amorphous SiO₂ with a surface OH density of 4.1 nm⁻², band of the torsion of OH bonded to Si (one mode per cell) at the reacting site before the step O-H* + Si(nPr)(OMe)3 → O-Si(OMe)3* + C3H8, in-plane cell area of 1.5 nm² by DFT-PBEsol (remark: not checked against measurements; one small patch, and a learned potential made the glass; less sure, as it couples to atoms that were held; rough, from few k-points) → in-plane IR intensity per cell (x + y) 6.9 km/mol